First-principles data

BaNi<sub>2</sub>O<sub>7</sub>Sn<sub>2</sub> in I4/mmm by r2SCAN+U -> m* of holes parallel to the (001) plane 1.7 mₑ, m*<sub>h</sub>,∥c 34 mₑ
ScNiPdSi3 in I4/mmm by r2SCAN -> bare conduction-electron plasma energy E<sub>p</sub> 3.53 eV, minimum unscreened plasma energy over polarizations 1.88 eV, lowest plasmon frequency 18.30 eV, solar absorptance of an opaque sample 46 %, VLT (10 nm film) 25 %, energy width ΔE of the hyperbolic window 0.00 eV
FeIr<sub>2</sub>Mg in P4/mmm by r2SCAN -> density of states at the Fermi energy including spin-orbit interaction 0.31 per eV per atom, cohesive energy including spin-orbit coupling 5.05 eV per atom
CuPd<sub>2</sub>Y<sub>3</sub> in P2<sub>1</sub>/m by r2SCAN -> principal component of the electric field gradient at the copper site -4.29 ×10²¹ V/m², asymmetry parameter η of the Cu EFG tensor 0.47, Cu quadrupolar coupling constant C<sub>Q</sub> (absolute value) 22.8 MHz, highest pure quadrupole resonance frequency of copper 11.8 MHz
C<sub>16</sub>H<sub>18</sub>FN in C2 by r2SCAN+rVV10 -> energy above the convex hull 211 meV per atom, crystal binding energy relative to isolated atoms 4.83 eV per atom, density 1.29 g/cm³
Br<sub>5</sub>C<sub>2</sub>Pu<sub>4</sub> in C2/m by r2SCAN+rVV10 -> saturation magnetization 0.90 T, spin polarization at E<sub>F</sub> 100 %
RhAu2Zn in P4/mmm by r2SCAN -> ω<sub>p</sub> 5.61 eV, Fermi-surface rms average of v<sub>F</sub> 5.99 ×10⁵ m/s, λ × ρ<sub>0</sub> 10.1 ×10⁻¹⁶ Ω m², lowest free-carrier plasma energy 5.34 eV, ω<sub>p</sub>,max 5.73 eV, resistivity × MFP along the best axis 10.1 ×10⁻¹⁶ Ω m²
C<sub>11</sub>H<sub>14</sub>N<sub>4</sub> in P-1 by r2SCAN+rVV10 -> hole mass along an axis tilted 10° from [110] 3.3 mₑ, hole mass along an axis tilted 10° from [1−10] 20 mₑ, hole eff. mass (9° from ab-plane normal) 34 mₑ
Fe<sub>4</sub>Rh in I4/mmm by r2SCAN -> n(Fe 3d) per atom summed over filled states 6.7, occupied Fe 3d band centre relative to E<sub>F</sub> -2.69 eV, n(Rh 4d) per atom summed over filled states 8.4, occupied Rh 4d band centre relative to E<sub>F</sub> -2.98 eV
Al<sub>2</sub>La<sub>3</sub>Ni<sub>3</sub> in Pnma by r2SCAN -> ΔH<sub>f</sub> -0.45 eV per atom
(NH<sub>4</sub>)<sub>2</sub>CrCl<sub>5</sub>·H<sub>2</sub>O in Pnma by r2SCAN+U+rVV10 -> n(O 2p) per atom summed over filled states 5.0, O 2p-band center vs. VBM (occupied states) -5.32 eV, n(Cl 3p) per atom summed over filled states 5.6, Cl 3p-band center vs. VBM (occupied states) -1.54 eV
RhIrPt14 in Amm2 by r2SCAN -> average volume per atom 15.2 Å³ per atom